- clean (111) facet of Cu, full inhibitor layer of 1-octanethiol (bound by OctSH → C8H17S* + ½ H2), grafting density 6.1 molecules/nm², 1.48 nm² simulation cell: RPBE//r2SCAN+rVV10 (remark: r2SCAN+rVV10 missed its lab check on layers' densities and losses) average energy change of the reaction per molecule 0.44 eV, reaction energy of putting back the most weakly held molecule 1.48 eV
- clean (110) facet of Mo, full inhibitor layer of diethyl sulfide (bound by Et2S → C2H5S* + C2H5*), grafting density 2.6 molecules/nm², 1.54 nm² simulation cell: RPBE//r2SCAN+rVV10 (remark: r2SCAN+rVV10 missed its lab check on layers' densities and losses) average energy change of the reaction per molecule -1.60 eV, reaction energy of putting back the most weakly held molecule -1.07 eV
- bare W(110), full inhibitor layer of phenol (bound by phenol → C6H5O* + ½ H2), 1.48 nm² cell, 2.7 molecules per nm²: RPBE//r2SCAN+rVV10 (remark: r2SCAN+rVV10 missed its lab check on layers' densities and losses) average energy change of the reaction per molecule -0.96 eV, reaction energy of putting back the most weakly held molecule 0.15 eV
- amorphous HfO2 with 6.7 OH per 100 Å² of surface, full inhibitor layer of aniline (bound by aniline + OH* → C6H6N* + H2O), grafting density 4.2 molecules/nm², 1.19 nm² simulation cell: HSE06-D3(BJ)//r2SCAN+rVV10 (remark: r2SCAN+rVV10 missed its lab check on layers' densities and losses; one patch of a glass that a learned potential made; the full layer is unfavourable at 200 °C and 100 Pa) average energy change of the reaction per molecule 0.18 eV, reaction energy of putting back the most weakly held molecule 0.54 eV
- clean (111) facet of Pt, full inhibitor layer of bis(dimethylamino)dimethylsilane (bound by SiMe2(NMe2)2 → SiC6H17N2* + ½ H2), grafting density 1.2 molecules/nm², 1.67 nm² simulation cell: rev-vdW-DF2//r2SCAN+rVV10 (remark: r2SCAN+rVV10 missed its lab check on layers' densities and losses; another form might fill its gaps) average energy change of the reaction per molecule -1.35 eV, reaction energy of putting back the most weakly held molecule -0.97 eV
- clean (0001) facet of Ru, full inhibitor layer of butylamine (bound by BuNH2 → C4H10N* + ½ H2), grafting density 2.5 molecules/nm², 1.57 nm² simulation cell: rev-vdW-DF2//r2SCAN+rVV10 (remark: r2SCAN+rVV10 missed its lab check on layers' densities and losses) average energy change of the reaction per molecule -0.93 eV, reaction energy of putting back the most weakly held molecule -0.69 eV
- bare TiN(100) surface, full inhibitor layer of isopropanol (bound by iPrOH → C3H7O* + ½ H2), grafting density 5.0 molecules/nm², 1.78 nm² simulation cell: RPBE//r2SCAN+rVV10 (remark: r2SCAN+rVV10 missed its lab check on layers' densities and losses; its electronic state is in doubt) average energy change of the reaction per molecule -0.19 eV, reaction energy of putting back the most weakly held molecule 0.56 eV
- Si-CH3-terminated amorphous SiO2 (4.1 groups per nm²), full inhibitor layer of aniline (bound by aniline → C6H6N* + H*, opening a bond of the surface), grafting density 2.8 molecules/nm², 1.45 nm² simulation cell: optB88-vdW//r2SCAN+rVV10 (remark: r2SCAN+rVV10 missed its lab check on layers' densities and losses; one patch of a glass that a learned potential made; sensitive to the site; the slab may have a lower form; this layer may not form) average energy change of the reaction per molecule -0.81 eV, reaction energy of putting back the most weakly held molecule -0.29 eV
- Si(100)-(2×1):H with one H per dimer atom, full inhibitor layer of aniline (bound by aniline → C6H6N* + H*, opening a bond of the surface), grafting density 3.4 molecules/nm², 1.18 nm² simulation cell: HSE06-D3(BJ)//r2SCAN+rVV10 (remark: r2SCAN+rVV10 missed its lab check on layers' densities and losses; this layer may not form) average energy change of the reaction per molecule -0.70 eV, reaction energy of putting back the most weakly held molecule -0.61 eV
- amorphous Al2O3 with 7.2 OH per nm², full inhibitor layer of benzotriazole (bound by benzotriazole + OH* → C6H4N3* + H2O), 1.11 nm² cell, 3.6 molecules per nm²: rev-vdW-DF2//r2SCAN+rVV10 (remark: r2SCAN+rVV10 missed its lab check on layers' densities and losses; one patch of a glass that a learned potential made; the slab has a lower form) average energy change of the reaction per molecule -0.43 eV, reaction energy of putting back the most weakly held molecule -0.16 eV
- NiSi(010) (bare, space group Pnma, shortest axis b), full inhibitor layer of aniline (bound by aniline → C6H6N* + H*), grafting density 2.7 molecules/nm², 1.13 nm² simulation cell: RPBE//r2SCAN+rVV10 (remark: r2SCAN+rVV10 missed its lab check on layers' densities and losses; the slab has a lower form) average energy change of the reaction per molecule 0.07 eV, reaction energy of putting back the most weakly held molecule 0.88 eV
- hydroxylated hexagonal La2O3(0001), with 10.0 OH per nm², full inhibitor layer of aniline (bound by aniline + OH* → C6H6N* + H2O), 1.20 nm² cell, 3.3 molecules per nm²: rev-vdW-DF2//r2SCAN+rVV10 (remark: r2SCAN+rVV10 missed its lab check on layers' densities and losses; sensitive to the site; the full layer is unfavourable at 200 °C and 100 Pa; the slab has a lower form) average energy change of the reaction per molecule 0.44 eV, reaction energy of putting back the most weakly held molecule 0.74 eV
- amorphous Si3N4 with 4.3×10¹⁴ cm⁻² NH2 and 4.3×10¹⁴ cm⁻² NH, full inhibitor layer of methanethiol (bound by MeSH + NH2* → CH3S* + NH3), grafting density 3.4 molecules/nm², 1.16 nm² simulation cell: HSE06-D3(BJ)//r2SCAN+rVV10 (remark: r2SCAN+rVV10 missed its lab check on layers' densities and losses; one patch of a glass that a learned potential made; the slab has a lower form; this layer may not form) average energy change of the reaction per molecule -0.24 eV, reaction energy of putting back the most weakly held molecule -0.12 eV
- amorphous TiO2 with 4.1 OH per 100 Å² of surface, full inhibitor layer of (dimethylamino)trimethylsilane (bound by SiMe3(NMe2) + H* → SiC3H9* + C2H7N), grafting density 3.4 molecules/nm², 1.46 nm² simulation cell: r2SCAN+rVV10 (remark: this method missed its lab check on layers' densities and losses; one patch of a glass that a learned potential made) average energy change of the reaction per molecule -1.00 eV, reaction energy of putting back the most weakly held molecule -0.99 eV
- clean C54-TiSi2(001) surface, full inhibitor layer of 3-hexyne (bound by hexyne → C6H9* + H*), grafting density 2.6 molecules/nm², 1.57 nm² simulation cell: r2SCAN+rVV10 (remark: this method missed its lab check on layers' densities and losses; the slab has a lower form) average energy change of the reaction per molecule -2.38 eV, reaction energy of putting back the most weakly held molecule -2.47 eV
- Mo native oxide, modeled as a-MoO3 with 4.1 OH/nm², full inhibitor layer of aniline (bound by aniline + OH* → C6H6N* + H2O), grafting density 2.7 molecules/nm², 1.46 nm² simulation cell: r2SCAN+rVV10 (remark: this method missed its lab check on layers' densities and losses; one patch of a glass that a learned potential made; this layer may not form) average energy change of the reaction per molecule 0.06 eV, reaction energy of putting back the most weakly held molecule 0.07 eV